According to RPBE//rev-vdW-DF2, MoOI₄_ads → MoOI₃_ads + I_ads on silicon-terminated Mo₅Si₃(110) has a forward activation barrier from the adsorbed reactant of 0.06 eV and a transition-state energy relative to the gas-phase reactant of -2.30 eV. According to r2SCAN+rVV10//rev-vdW-DF2, the reaction Zn(C2H5)2* → Zn(C2H5)* + C2H5* on Mo(110) precovered with 2.3 acac per nm² (1.75 nm² cell, acac: acetylacetonate) (remark: the same calculation in rev-vdW-DF2 missed its lab check on clean surfaces' barriers; it may split as it lands; the layer has a lower arrangement that the search missed) has a forward activation barrier from the adsorbed reactant of 0.35 eV. At the RPBE//rev-vdW-DF2 level, the reaction Al(C2H5)2(Cp)* → Al(C2H5)(Cp)* + C2H5* on Al/Cu-terminated η2-CuAl(001) (axes b < c < a) (remark: an adsorbate's ring lies on the surface, and has nearly left its metal; the reactant is unbound in this method, so this means little; the top lies below the separated reactants or products) shows a forward activation barrier from the adsorbed reactant of -0.06 eV. According to RPBE//rev-vdW-DF2, the reaction Rh(C2H4)2(Cp)* → Rh(C2H4)2* + (Cp)* on Rh(111) precovered with 5.1 H per nm² (1.57 nm² cell) (remark: the path may rise further; only an estimate, as no saddle converged; the reactant is unbound in this method, so this means little) has a forward activation barrier from the adsorbed reactant of 0.97 eV. According to r2SCAN+rVV10//rev-vdW-DF2, the reaction Al(N(CH3)2)2(iPr-amd)* → Al(N(CH3)2)2* + iPr-amd* on Al-terminated Ni2Al3(10-11) (iPr-amd: N,N'-diisopropylacetamidinate) (remark: the same calculation in rev-vdW-DF2 missed its lab check) has a forward activation barrier from the adsorbed reactant of 1.49 eV and a transition-state energy relative to the gas-phase reactant of -1.25 eV. According to optB88-vdW//rev-vdW-DF2, the reaction Ti(CH3CH(CH2)O)(CH3CH(CH3)O)3* → Ti(CH3CH(CH3)O)3* + CH3CH(CH2)O* on Si/Ti-terminated C54-TiSi2(131) (axes a < b < c) (remark: the same calculation in rev-vdW-DF2 missed its lab check; the saddle has no imaginary mode on a rigid slab) has a forward activation barrier from the adsorbed reactant of 0.06 eV. According to optB88-vdW//rev-vdW-DF2, the reaction Cu(hfac)(cod)* → Cu(CF3C(O)CC(CF3)O)(cod)* + H* on Al-terminated θ-CuAl2(001) precovered with 13.7 H per nm² (1.83 nm² cell, cod: 1,5-cyclooctadiene, hfac: hexafluoroacetylacetonate) (remark: the same calculation in rev-vdW-DF2 missed its lab check on clean surfaces' barriers; the surface itself rearranges; the layer rearranges into a higher form than its reference, and a lower one may exist; an adsorbed state may be short-lived; it may split as it lands; may include a further rebuilding of the surface) has a forward activation barrier from the adsorbed reactant of 2.98 eV. At the optB88-vdW//rev-vdW-DF2 level, the loss of one O atom from adsorbed HCOOH to the Ru(0001) surface, leaving CHOH* and O*, at a PF₃ precoverage of 2.9 per nm² (1.02 nm² cell) (remark: the same calculation in rev-vdW-DF2 missed its lab check on clean surfaces' barriers) shows a forward activation barrier from the adsorbed reactant of 0.82 eV and an E_TS(covered) − E_TS(clean), both relative to the gas phase of 0.04 eV. According to rev-vdW-DF2, Al(C₂H₅)₃Cl_ads → Al(C₂H₅)₃_ads + Cl_ads on aluminum-terminated NiAl(100) (remark: this method missed its lab check) has a forward activation barrier from the adsorbed reactant of 0.63 eV. According to optB88-vdW//rev-vdW-DF2, H₂O₂(ads) → 2 OH(ads) on Ir(111) with 7.8 preadsorbed Cl atoms per nm² (1.03 nm² cell) (remark: the same calculation in rev-vdW-DF2 missed its lab check on clean surfaces' barriers; the layer rearranges into a higher form than its reference, and a lower one may exist; the saddle has no imaginary mode on a rigid slab; the search may have missed a lower arrangement of the layer; the saddle is mainly another motion than the bond's breaking) has a forward activation barrier from the adsorbed reactant of 0.16 eV and a reverse activation barrier from the separately adsorbed products of 2.05 eV. According to RPBE//rev-vdW-DF2, the reaction SiH₃CH₃* → SiH₂CH₃* + H* on Ni-terminated δ-Ni₂Si(100) (axes b < a < c) precovered with 2.9 CH₂CHCH₂ per nm² (1.05 nm² cell) (remark: the layer rearranges into a higher form than its reference, and a lower one may exist; the top lies below the separated reactants or products) has a forward activation barrier from the adsorbed reactant of 0.02 eV, a reverse activation barrier from the separately adsorbed products of -0.02 eV, a transition-state energy relative to the gas-phase reactant of -0.25 eV and an E_TS(covered) − E_TS(clean), both relative to the gas phase of 0.62 eV. According to optB88-vdW//rev-vdW-DF2, the dissociation of adsorbed CH₃CH₂CH₂CH₃ into adsorbed CH₃CH₂CH₂CH₂ and H on the Al/Ru-terminated RuAl(110) surface (remark: the same calculation in rev-vdW-DF2 missed its lab check) has a forward activation barrier from the adsorbed reactant of 0.74 eV and a transition-state energy relative to the gas-phase reactant of 0.04 eV. At the rev-vdW-DF2 level, the reaction SiH3CH3* → CH3* + SiH3* on Ni/Si-terminated NiSi(111) precovered with 1.9 dmap per nm² (1.54 nm² cell, dmap: 1-dimethylamino-2-propoxide) (remark: this method missed its lab check on clean surfaces' barriers; an adsorbed state may be short-lived; the layer has a lower arrangement that the search missed; a lower path, on which other bonds change too, may exist) shows a forward activation barrier from the adsorbed reactant of 1.76 eV. At the RPBE//rev-vdW-DF2 level, the dissociation of adsorbed AlH(CH₃)₂ into adsorbed Al(CH₃)₂ and H on the F-covered, Al-terminated Al₃Ti(110) surface (15.0 F nm⁻²) (1.4 nm² cell) (remark: the surface itself rearranges; an adsorbed state may be short-lived; the layer has a lower arrangement that the search missed; the saddle has no imaginary mode on a rigid slab; may include a further rebuilding of the surface) shows a forward activation barrier from the adsorbed reactant of 0.18 eV. According to RPBE//rev-vdW-DF2, the reaction SiHBr2* → SiBr2* + H* on Mo/Si-terminated tetragonal MoSi2(110) has a forward activation barrier from the adsorbed reactant of 0.69 eV. At the optB88-vdW//rev-vdW-DF2 level, the dissociation of adsorbed Si₃H₈ into adsorbed SiH₃SiHSiH₃ and H on the Br-covered, Si-terminated TaSi₂(101̄2) surface (7.9 Br nm⁻²) (1.53 nm² cell) (remark: the same calculation in rev-vdW-DF2 missed its lab check on clean surfaces' barriers; the surface itself rearranges; an adsorbed state may be short-lived; it may split as it lands; the layer has a lower arrangement that the search missed; the layer rearranges into a higher form than its reference, and a lower one may exist; may include a further rebuilding of the surface; only an estimate, as no saddle converged) shows a forward activation barrier from the adsorbed reactant of 1.93 eV. At the RPBE//rev-vdW-DF2 level, the dissociation of adsorbed SiF₂ into adsorbed SiF and F on the Co/Si-terminated CoSi₂(110) surface shows a forward activation barrier from the adsorbed reactant of 0.74 eV and a transition-state energy relative to the gas-phase reactant of -0.77 eV. At the RPBE//rev-vdW-DF2 level, the reaction SiH₃CH₃* → CH₃* + SiH₃* on Si-terminated Mo₃Si(110) precovered with 3.0 CO per nm² (1.35 nm² cell) shows a forward activation barrier from the adsorbed reactant of 0.97 eV, a reverse activation barrier from the separately adsorbed products of 0.75 eV, a transition-state energy relative to the gas-phase reactant of 0.27 eV and an E_TS(covered) − E_TS(clean), both relative to the gas phase of 0.03 eV. According to rev-vdW-DF2, the surface reaction AlCl₂(ads) → AlCl(ads) + Cl(ads) on Al/Co-terminated CoAl(110) initially covered with 5.5 P adatoms per nm² (0.91 nm² cell) (remark: this method missed its lab check on clean surfaces' barriers; the program warned about an electronic state; the saddle has no imaginary mode on a rigid slab; the surface itself rearranges) has a forward activation barrier from the adsorbed reactant of 1.00 eV.